Calculated properties

1. InSbS3 (C2/m): r2SCAN+D3(BJ) shortest distance from In to its first shell of neighbours 2.539 Å, longest distance from In to its first shell of neighbours 2.632 Å
2. InGaAl4N3P3 (Cm, No. 8): r2SCAN meta-GGA shortest distance from In to its first shell of neighbours 2.197 Å, longest distance from In to its first shell of neighbours 2.515 Å
3. In4N3As (P3m1), -3.6% uniaxial strain along [0001], other dimensions held: r2SCAN meta-GGA (remark: doubtful: the k-mesh, or the interpolation on it, may be too coarse) shortest distance from In to its first shell of neighbours 2.130 Å, longest distance from In to its first shell of neighbours 2.200 Å
4. In3GaP3As (Pm, No. 6): HSE06 hybrid DFT shortest distance from In to its first shell of neighbours 2.542 Å, longest distance from In to its first shell of neighbours 2.637 Å
5. In2GaAlAs3P (Cm): HSE06 hybrid DFT shortest distance from In to its first shell of neighbours 2.551 Å, longest distance from In to its first shell of neighbours 2.657 Å